Calculated properties

bare (-111) surface of monoclinic HfO2, surface Hf atom (bonded to 6 O, and to N of the adsorbate; 0.8 Å below the adsorbate-free surface's top heavy atom; one of 2 alike) beside intact adsorbed Ta(NMe2)5, surface coverage 0.76 nm⁻²; r2SCAN+rVV10 (remark: partly dissociated, with a bond stretched by over 18%); shortest bond length Hf-O 2.10 Å; longest bond length Hf-O 2.19 Å; bond length Hf-N (to the adsorbate) 2.31 Å